Calculated properties

crystal & symmetry & case & theory & remark & mean electron mass [m_e] & observed \\
\hline
Mo4SSe7 & #6 & biaxially strained by -0.75% in the (001) plane & GFN1-xTB (tight binding) & doubtful: it relaxed to a cell whose proportions differ from the given one's by over 8% & 1.06 & - \\
Ge3Br2I4 & #164 & - & rSCAN & - & 0.50 & - \\
KLaBiTaO6 & P4mm & - & AM05 & - & 0.38 & - \\
GaAl2B3N6 & #8 & - & DFT-r2SCAN & doubtful & 0.57 & - \\
CdSc2S4 & #82 & - & DFT (LDA) & - & 1.29 & - \\
Na4RuO4 & #87 & - & LAK & - & 5.60 & - \\
SiC & #187 & +1% [1-100] uniaxial strain & LAK & - & 0.45 & unstrained SiC (alpha, wurtzite, P63mc): electron mass 0.6 m_e (300 K) \\
MgCdZn4S6 & #160 & - & DFT (LDA) & - & 0.17 & - \\
HfWO5 & Pmc21 & - & DFT-PBEsol & doubtful & 0.96 & - \\
Pb3ZnSnS5 & I4mm & - & DFT-PBEsol & doubtful: the gap is so narrow that the bands may be inverted & 0.29 & - \\
MgZnO2 & #31 & biaxially strained by -2% in the (001) plane & DFT-PBE & - & 0.26 & - \\
SnSiO4 & #3 & pressure: 3 GPa & DFT-PBEsol & - & 0.36 & - \\
Al2PAs & F-43m & - & RPBE & - & 0.33 & - \\
HfPtSi & #216 & - & DFT-PBE & - & 1.05 & - \\
ZnS & #156 & biaxially strained by +2.4% in the (0001) plane & DFT-PBE & - & 0.16 & unstrained ZnS (phase not stated): electron mass 0.28 m_e (300 K) \\
CsBr & Fm-3m & on the lattice of CsCl & DFT (LDA) & - & 0.52 & - \\